Simulation summary

the gas-phase dissociative electron attachment e⁻ + ZnCl(NMe2) → ZnCl⁻ + NMe2 by CCSD(T)//ωB97X-D3(BJ) (remark: not checked against measurements) → thermochemical threshold energy at 0 K 0.93 eV
the gas-phase dissociative ionization e⁻ + CFBr3 → CBr3 + F⁺ + 2 e⁻ by B2GP-PLYP-D3(BJ)//ωB97X-D3(BJ) (remark: this method's mean absolute error is over its lab check's limit) → thermochemical threshold energy at 0 K 21.69 eV